LDA run on trigonal GeSSe (P3m1), freestanding sheet, 1-layer (remark: doubtful) finished: ionization energy = 5.98 eV